First-principles data

Q: What does hybrid DFT (HSE06) give for a Si vacancy with added 4 H near the interface of SiO2 on the polar faces of 4H-SiC (0.7 Å inside 4H-SiC from interface 1, SiO2/4H-SiC on the (0001) Si face) (remark: one site in one model; one charge is only metastable; the defect moves or rebonds away from this site; includes a wider rearrangement of the stack; its depth differs with its charge; a broken-symmetry spin state; this method missed its lab check)?
A: The +3/+2 trap level above the valence band edge of 4H-SiC is -1.29 eV.